formula  space group  theory  result
Cr₂Co₃Ir₃  No. 187  r²SCAN  imaginary dielectric function ε_2 (interband only) at 0.5 eV 91; imaginary dielectric function ε_2 (interband only) at 0.75 eV 47; imaginary dielectric function ε_2 (interband only) at 1 eV 37; imaginary dielectric function ε_2 (interband only) at 1.25 eV 37; imaginary dielectric function ε_2 (interband only) at 1.5 eV 47; imaginary dielectric function ε_2 (interband only) at 2 eV 45
AcPdGa  No. 187  r²SCAN  imaginary dielectric function ε_2 (interband only) at 0.5 eV 42; imaginary dielectric function ε_2 (interband only) at 0.75 eV 52; imaginary dielectric function ε_2 (interband only) at 1 eV 43; imaginary dielectric function ε_2 (interband only) at 1.25 eV 30; imaginary dielectric function ε_2 (interband only) at 1.5 eV 22; imaginary dielectric function ε_2 (interband only) at 2 eV 9.7
Y₃PtAl₃Si₂  No. 189  r²SCAN  imaginary dielectric function ε_2 (interband only) at 3 eV 20; imaginary dielectric function ε_2 (interband only) at 5 eV 9.2
V2Mo8Al  C2/m  r²SCAN  imaginary dielectric function ε_2 (interband only) at 0.5 eV 116; imaginary dielectric function ε_2 (interband only) at 0.75 eV 76; imaginary dielectric function ε_2 (interband only) at 1 eV 77; imaginary dielectric function ε_2 (interband only) at 1.25 eV 62; imaginary dielectric function ε_2 (interband only) at 1.5 eV 46; imaginary dielectric function ε_2 (interband only) at 2 eV 32